First-principles data

TiZn2O4 in Fd-3m
functional: r²SCAN+SOC
valence split off energy: 0.007 eV
valence spin splitting: 0.00 meV
valence spin splitting coefficient α: 0.00 eV Å
conduction spin splitting: 0.00 meV
conduction spin splitting coefficient α: 0.00 eV Å

SnInAgSe4 in I-4
functional: r²SCAN+SOC
valence split off energy: 0.27 eV
valence spin splitting: 0.00 meV
conduction spin splitting: 0.00 meV
conduction spin splitting coefficient α: 0.05 eV Å

Sc2Se3 in Fddd
functional: r²SCAN+SOC
valence split off energy: 0.44 eV
valence spin splitting: 0.00 meV
valence spin splitting coefficient α: 0.00 eV Å
conduction spin splitting: 0.00 meV
conduction spin splitting coefficient α: 0.00 eV Å

YLiRb2Cl6 in Fm-3m
functional: r²SCAN+SOC
valence split off energy: 0.065 eV
valence spin splitting: 0.00 meV
valence spin splitting coefficient α: 0.00 eV Å
conduction split off energy: 0.052 eV
conduction spin splitting: 0.00 meV

Ag3NaBr4 in I-42m
functional: r²SCAN+SOC
valence split off energy: 0.12 eV
valence spin splitting: 5 meV
valence spin splitting coefficient α: 0.12 eV Å
conduction spin splitting: 0.00 meV

MgBeS2 in I-42d
functional: r²SCAN+SOC
valence split off energy: 0.087 eV
valence spin splitting: 0.00 meV
conduction spin splitting: 0.00 meV

PbLu2Te4 in P2/m
functional: r²SCAN+SOC
valence split off energy: 0.69 eV
valence spin splitting: 0.00 meV
valence spin splitting coefficient α: 0.00 eV Å
conduction spin splitting: 0.00 meV
conduction spin splitting coefficient α: 0.00 eV Å

In2MgSe4 in I-42m
functional: r²SCAN+SOC
valence split off energy: 0.36 eV
valence spin splitting: 0.00 meV
valence spin splitting coefficient α: 0.07 eV Å
conduction spin splitting: 0.00 meV
conduction spin splitting coefficient α: 0.07 eV Å

CdGeAsP in Cc
functional: r²SCAN+SOC
valence split off energy: 0.20 eV
valence spin splitting: 8 meV
valence spin splitting coefficient α: 0.44 eV Å
conduction spin splitting: 0.00 meV
conduction spin splitting coefficient α: 0.34 eV Å

RbY5Se8 in C2/m
functional: r²SCAN+SOC
valence split off energy: 0.37 eV
valence spin splitting: 0.00 meV
valence spin splitting coefficient α: 0.00 eV Å
conduction spin splitting: 0.00 meV
conduction spin splitting coefficient α: 0.00 eV Å

IrKRb2F6 in Fm-3m
functional: r²SCAN+SOC
valence split off energy: 0.76 eV
valence spin splitting: 0.00 meV
valence spin splitting coefficient α: 0.00 eV Å
conduction spin splitting: 0.00 meV
conduction spin splitting coefficient α: 0.00 eV Å

In2CdSe4 in I-42m
functional: r²SCAN+SOC
valence split off energy: 0.36 eV
valence spin splitting: 0.00 meV
conduction spin splitting: 0.00 meV
conduction spin splitting coefficient α: 0.06 eV Å